DFT results

With r2SCAN+SOC, we obtain for Sc₃SiTe₂ [C2/m] a density of states within about 0.4 eV of the Fermi energy of 0.406 states/eV per atom.
With HISS, we obtain for Sc3HfZr2Ni6 [C2/m] (+1% biaxial strain in the (001) plane) a density of states within about 0.4 eV of the Fermi energy of 0.481 states/eV per atom, a strain energy of 1.467 meV atom⁻¹ and an average in-plane normal stress (+ tensile, − compressive) of 1.546 GPa.
Calculations on TaWB2 [C2] with r2SCAN+SOC yield a density of states within about 0.4 eV of the Fermi energy of 0.315 states/eV per atom.
Calculations on Sc₆Sn₂SiTe₃ [C2/m] (pressure: 1.5 GPa) with vdW-DF3-opt2 yield a density of states within about 0.4 eV of the Fermi energy of 0.316 states/eV per atom.
Calculations on beta-diniobium nitride [P3̄1m] with DFT-LDA yield a density of states within about 0.4 eV of the Fermi energy of 0.425 states/eV per atom.
With r2SCAN meta-GGA, we obtain for In₃Al₃As₃N₂Sb [Cm] a density of states within about 0.4 eV of the Fermi energy of 0.055 states/eV per atom.
Calculations on Hf₅TiS₆ [P6̄2m] (biaxially strained by +2% in the (0001) plane) with HSE06 hybrid DFT yield a density of states within about 0.4 eV of the Fermi energy of 0.085 states/eV per atom, a strain energy of 11.81 meV atom⁻¹ and an average in-plane normal stress (+ tensile, − compressive) of 5.521 GPa.
Calculations on Mg₅CdPt₄Au₂ [I4/mmm] (pressure: 15 GPa) with r2SCAN meta-GGA (remark: doubtful) yield a density of states within about 0.4 eV of the Fermi energy of 0.214 states/eV per atom.
Calculations on Ti₆AgAu [Pm3̄] with DFT (PBEsol) yield a density of states within about 0.4 eV of the Fermi energy of 1.158 states/eV per atom, a modulus of rigidity (Hill average) of 69.76 GPa, an aggregate Young's modulus Y (VRH) of 179.8 GPa, a frequency of the highest optical mode at Γ in the computed cell of 308.0 1/cm, a mixing energy relative to Ti₃Au and Ti₃Ag in the Pm3̄n structure of 1.486 meV atom⁻¹ and a polycrystalline Poisson's ratio ν (Hill average) of 0.289.
With HSE06 hybrid DFT, we obtain for Nb₂WZn [P4/mmm] a density of states within about 0.4 eV of the Fermi energy of 0.375 states/eV per atom.
With r2SCAN+SOC, we obtain for Zr₃Ti₆CN₂ [C2/m] (biaxially strained by +1.6% in the (001) plane) a density of states within about 0.4 eV of the Fermi energy of 0.663 states/eV per atom, a strain energy of 6.971 meV atom⁻¹ and an average in-plane normal stress (+ tensile, − compressive) of 4.396 GPa.
With HISS, we obtain for La₂SbSe [C2/m] a density of states within about 0.4 eV of the Fermi energy of 0.359 states/eV per atom.
Calculations on Ti₃MoWAl [I4/mmm] with DFT-LDA yield a density of states within about 0.4 eV of the Fermi energy of 1.032 states/eV per atom.
With r2SCAN+SOC, we obtain for 9R-BaRuO3 [R-3m] (-1.6% uniaxial strain along [0001]) a density of states within about 0.4 eV of the Fermi energy of 0.590 states/eV per atom, a strain energy of 2.456 meV atom⁻¹ and a uniaxial tensile stress (negative in compression) of -3.624 GPa.
Calculations on TaTiMo10 [P-1] with HSE12s yield a density of states within about 0.4 eV of the Fermi energy of 0.417 states/eV per atom and a mixing energy relative to TiMo₅ and TaMo₅ in the C2/m structure of -1.422 meV atom⁻¹.
Calculations on Au2Ag8InSb [C2/m] with r2SCAN+D3(BJ) (remark: doubtful) yield a density of states within about 0.4 eV of the Fermi energy of 0.236 states/eV per atom.
Calculations on Sc2TaTi3Fe6 [I4mm] with r2SCAN meta-GGA yield a density of states within about 0.4 eV of the Fermi energy of 0.298 states/eV per atom, a frequency of the highest optical mode at Γ in the computed cell of 367.6 1/cm and a mixing energy relative to ScTi₂Fe₃ and ScTa₂Fe₃ in the P4/mmm structure of -25.34 meV atom⁻¹.
With vdW-DF3-opt2, we obtain for LaRuSi [P4/nmm] a density of states within about 0.4 eV of the Fermi energy of 0.694 states/eV per atom.
Calculations on CoPt₅Ni₂ [I4/mmm] with DFT (PBEsol) yield a density of states within about 0.4 eV of the Fermi energy of 1.346 states/eV per atom, a spin polarisation near the Fermi level of -46.50 %, a modulus of rigidity (Hill average) of 109.4 GPa, an aggregate Young's modulus Y (VRH) of 288.1 GPa, a frequency of the highest optical mode at Γ in the computed cell of 243.5 1/cm and a maximum local spin moment of 2.060 μ_B.
With TPSS, we obtain for In₆Sb₃Te₂Se [C2/m] a density of states within about 0.4 eV of the Fermi energy of 0.370 states/eV per atom.
With DFT (PBEsol), we obtain for ScCoIr2B2 [Cccm] (-1% biaxial strain in the (010) plane) a density of states within about 0.4 eV of the Fermi energy of 0.454 states/eV per atom, a strain energy of 3.669 meV atom⁻¹ and an average in-plane normal stress (+ tensile, − compressive) of -4.960 GPa.
With HISS, we obtain for Ta₂NbIrNi₂ [I4mm] a density of states within about 0.4 eV of the Fermi energy of 0.635 states/eV per atom and a mixing energy relative to Nb₃IrNi₂ and Ta₃IrNi₂ in the P4/mmm structure of -5.986 meV atom⁻¹.
With r2SCAN meta-GGA, we obtain for TiV₂Mn [Immm] a density of states within about 0.4 eV of the Fermi energy of 0.978 states/eV per atom.
Calculations on In₇Pb₂ [P3̄1m] with HSE12s+SOC yield a density of states within about 0.4 eV of the Fermi energy of 0.438 states/eV per atom.
With DFT (PBEsol), we obtain for Mn2CoNi [I-4m2] (remark: doubtful) a density of states within about 0.4 eV of the Fermi energy of 1.060 states/eV per atom, a spin polarisation near the Fermi level of -14.18 % and a maximum local spin moment of 2.386 μ_B.
With HSE06 hybrid DFT, we obtain for SrNiAgSi₂ [F222] a density of states within about 0.4 eV of the Fermi energy of 0.394 states/eV per atom and a frequency of the highest optical mode at Γ in the computed cell of 333.9 1/cm.
Calculations on Mg₄ZnCd₃Ga₄ [P4̄3m] with r2SCAN meta-GGA yield a density of states within about 0.4 eV of the Fermi energy of 0.335 states/eV per atom.
With r2SCAN+rVV10, we obtain for Pb₃Si₅Ge₈ [R3m] a density of states within about 0.4 eV of the Fermi energy of 0.131 states/eV per atom.
Calculations on PdPt2Cu [P4/mmm] with optPBE-vdW (remark: doubtful) yield a density of states within about 0.4 eV of the Fermi energy of 0.988 states/eV per atom and a mixing energy relative to Pd₃Cu and Pt₃Cu in the Pm3̄m structure of -1.583 meV atom⁻¹.
Calculations on Cu₃In₃SeS₅ [P31m] with optB88-vdW yield a density of states within about 0.4 eV of the Fermi energy of 0.145 states/eV per atom.
Calculations on Sn₂GePb₉ [P3m1] with HSE06 hybrid DFT yield a density of states within about 0.4 eV of the Fermi energy of 0.257 states/eV per atom, a modulus of rigidity (Hill average) of 13.71 GPa, an aggregate Young's modulus Y (VRH) of 36.10 GPa, an elastic modulus C11 of 51.50 GPa, an elastic modulus C12 of 22.66 GPa and an elastic modulus C13 of 22.42 GPa.
With HSE06 hybrid DFT, we obtain for ordered NbMo₀.₅W₀.₅ [Imm2] a density of states within about 0.4 eV of the Fermi energy of 0.609 states/eV per atom and a mixing energy relative to NbW and NbMo in the Fd3̄m structure of -0.502 meV atom⁻¹.